First-principles data

r2SCAN+U predicts that Co1 Lu2 O14 S2 Te2 (P-1) has a magnetization M of 0.14 μB/atom.
DFT (r2SCAN) gives Ag1 F4 Fr2 (Cmce) a magnetization M of 0.14 μB/atom.
DFT (r2SCAN) gives B1 Co6 Nb2 (Fm-3m) a magnetization M of 0.00 μB/atom.
DFT (r2SCAN) gives Co1 Cu2 Y8 (C2/m) a magnetization M of 0.08 μB/atom.
DFT (r2SCAN) gives Pt2 V1 W1 (Cmmm) a magnetization M of 0.00 μB/atom.
DFT (r2SCAN) gives MnPt12In3 (P4/mmm) a magnetization M of 0.28 μB/atom.
r2SCAN+U predicts that Cu2 Fe3 O24 P6 V1 (P1) has a magnetization M of 0.14 μB/atom.
r2SCAN+U predicts that Ca3Mn(SO4)2(OH)6·3H2O (P63/mmc) has a magnetization M of 0.00 μB/atom.
r2SCAN+U predicts that Cs2InNpBr6 (Pmmn) has a magnetization M of 0.40 μB/atom.
DFT (r2SCAN) predicts that Cu1 F12 Rb2 Zn3 (P21/m) has a magnetization M of 0.07 μB/atom.
DFT (r2SCAN) gives MoNiPt4 (P2/c) a magnetization M of 0.00 μB/atom.
DFT (r2SCAN) gives F2 Fe2 O1 Ra2 Se2 (I4/mmm) a magnetization M of 0.00 μB/atom.
DFT (r2SCAN) predicts that HfNbNi14 (P4/mmm) has a magnetization M of 0.35 μB/atom.
DFT (r2SCAN) predicts that Co2 In2 Ti5 Zn1 (P4/mbm) has a magnetization M of 0.00 μB/atom.
r2SCAN+U predicts that NaTiVF6 (C2/c) has a magnetization M of 0.22 μB/atom.
r2SCAN+U gives (VO)3(AsO4)2·2H2O (P-1) a magnetization M of 0.14 μB/atom.
r2SCAN+rVV10 predicts that Mn1 Se4 Zr1 (P2/m) has a magnetization M of 0.00 μB/atom.
DFT (r2SCAN) gives CoPt14Zn (Amm2) a magnetization M of 0.00 μB/atom.
DFT (r2SCAN) gives Mg1 Ni6 Y12 (Im-3) a magnetization M of 0.09 μB/atom.
DFT (r2SCAN) gives Ni5 Pt4 Ru1 (P4/mmm) a magnetization M of 0.37 μB/atom.
r2SCAN+U+rVV10 gives Cs8 Ni3 O8 (C2/m) a magnetization M of 0.00 μB/atom.
DFT (r2SCAN) predicts that Bi2 Nb1 Ti5 (I4/mmm) has a magnetization M of 0.00 μB/atom.
DFT (r2SCAN) predicts that Al3 C3 Mn4 Zr2 (C2/c) has a magnetization M of 0.00 μB/atom.
DFT (r2SCAN) gives ordered Zr2.5Ti2.5Sn3 (Amm2) a magnetization M of 0.00 μB/atom.
r2SCAN+rVV10 gives Ce1 Li3 Te6 Th2 (C2/m) a magnetization M of 0.00 μB/atom.
DFT (r2SCAN) gives Pd2 Pt9 V1 (P4/mmm) a magnetization M of 0.05 μB/atom.
DFT (r2SCAN) predicts that Sn2 Ta3 Ti3 (Pmm2) has a magnetization M of 0.45 μB/atom.
r2SCAN+rVV10 predicts that Cl6 Mg1 Na1 Pb1 (P-31c) has a magnetization M of 0.11 μB/atom.
DFT (r2SCAN) gives F5 Hg1 Tc1 (C2/c) a magnetization M of 0.00 μB/atom.
r2SCAN+rVV10 predicts that As6 Ba3 Pa2 Pu1 (C2/m) has a magnetization M of 0.47 μB/atom.
r2SCAN+U+rVV10 predicts that Cs2 I6 Mn1 (Fm-3m) has a magnetization M of 0.34 μB/atom.
r2SCAN+rVV10 predicts that Tl3Y2PuSe6 (C2/m) has a magnetization M of 0.42 μB/atom.